According to HSE06, Li2CdGeSe2Te2 [Fmm2] has a calculated bandgap of 1.4 eV.

According to PBEsol, Sc2InAlN4 [P4mm] (remark: without LO-TO splitting) has a top zone-centre optical mode of 728 cm⁻¹.

At the r2SCAN level, Nb2BiS6 [C2/m] (-0.5% biaxial strain in the (001) plane) shows a V/N of 23 Å³/atom.

At the r2SCAN level, K2HfHF5 [Amm2] (at 16 GPa) shows a median photon energy hν for optical transitions of 13.55 eV.

At the r2SCAN level, BaSr2O3 [C2/m] shows a calculated bandgap of 3.2 eV.

At the PBEsol+DMFT level, MnFe5CoGe [P2/m] shows a calculated bandgap of 0.0 eV.

According to SevenNet-0 (machine-learned potential), Si3Ge2Sn [I-4m2] has a heat of formation of 0.0 eV per atom.

According to HSE06, Ti4CdSiC2 [P-6m2] (fixed Ti4InSiC2 cell) has a density of electronic states g(E) within roughly 0.2 eV on either side of the Fermi level of 0.300 states/eV per atom, a shear modulus (VRH average) of 107.1 GPa, a Hill-averaged Young's modulus of 260.2 GPa, an elastic stiffness constant C11 of 315.4 GPa, an elastic stiffness constant C12 of 77.21 GPa and an elastic stiffness constant C13 of 71.68 GPa.